Computed values

r2SCAN run on CrCoIr6 (P4/mmm) finished: unscreened plasma energy of free electrons = 6.62 eV, least unscreened plasma energy over polarisations = 6.44 eV, plasmonic quality −ε1/ε2 at 633 nm = 0.26, sunlight absorbed by an opaque piece = 27 %, daylight through a 10 nm film = 10 %, width of hyperbolic range = 0.00 eV
r2SCAN+rVV10 run on La2YP3 (I4/mmm) finished: permittivity at 633 nm (ε1) = 8.4, permittivity at 633 nm (ε2) = 8.5
r2SCAN run on ZrTiSbP (P63mc) finished: elastic constant (C11) = 190 GPa, elastic constant (C12) = 72.6 GPa, elastic constant (C13) = 89.3 GPa, elastic constant (C33) = 204 GPa, elastic constant (C44) = 113 GPa
r2SCAN+U run on LaNbVO6 (C2) finished: energy of formation = -3.13 eV per atom